Simulation summary

| crystal | space group | system | theory | result |
|---|---|---|---|---|
| (C2H3N)2(Br2) | C2/m | - | HSE06+D3 | calculated direct gap E_g^dir 4.12 eV; D_calc 2.06 g/cm³ |
| Rb2NaCoH6 | Fm-3m | - | PBE | mean atomic volume 13.8 Å^3/atom |
| HgCrF5 | #15 | - | r²SCAN+U | maximum magnetic moment on an individual atom 2.39 Bohr magnetons; saturation magnetisation μ_0M_s 0.00 T; min(E_non-FM) − E_FM -6 meV per magnetic atom |
| TiV2Si4Sb2 | #63 | - | PBE | mean atomic volume 15.8 Å^3/atom |
| NaHS | #9 | - | r2SCAN | magnetization M 0.00 μ_B/atom |
| FePa2O6 | #71 | - | r²SCAN+U | magnetization M 0.00 μ_B/atom |
| ThP2S6 | #84 | - | r²SCAN+rVV10 | D_calc 3.43 g/cm³; energy above the convex hull of competing phases -29 meV per atom; cohesive energy 4.53 eV atom⁻¹ |
| Cd2FeO4 | #55 | double counting: following, kelvin: 600 | PBEsol+DMFT at 600 K | relative spectral weight of the magnetic ions at the poorer edge of that gap 0.0 % |